DFT-r2SCAN run on Mo3W5Cr (Imm2) finished: mean nearest-neighbour (NN) distance of tungsten for a coordination number of 8 = 2.716 Å
DFT-r2SCAN run on Ta2Re3W2 (Cm) finished: mean nearest-neighbour (NN) distance of tungsten for a coordination number of 8 = 2.737 Å, mean nearest-neighbour (NN) distance of rhenium for a coordination number of 8 = 2.742 Å
DFT-r2SCAN run on W5Al (C2/m, no. 12) finished: mean nearest-neighbour (NN) distance of tungsten for a coordination number of 8 = 2.726 Å
DFT-r2SCAN run on VW2Fe4Ga (Pmmm, no. 47) (remark: doubtful) finished: mean nearest-neighbour (NN) distance of tungsten for a coordination number of 8 = 2.582 Å
DFT-r2SCAN run on TaW7As8 (Cm) finished: mean nearest-neighbour (NN) distance of tungsten for a coordination number of 8 = 2.667 Å, mean nearest-neighbour (NN) distance of tantalum for a coordination number of 8 = 2.683 Å
DFT-r2SCAN run on V4WSn (Cmmm, no. 65) finished: mean nearest-neighbour (NN) distance of tungsten for a coordination number of 8 = 2.688 Å
DFT-r2SCAN run on V2W3Sn (Cmmm) finished: mean nearest-neighbour (NN) distance of tungsten for a coordination number of 8 = 2.735 Å
DFT-r2SCAN run on Ta3WAs4 (Cc, no. 9) finished: mean nearest-neighbour (NN) distance of tungsten for a coordination number of 8 = 2.710 Å, mean nearest-neighbour (NN) distance of tantalum for a coordination number of 8 = 2.724 Å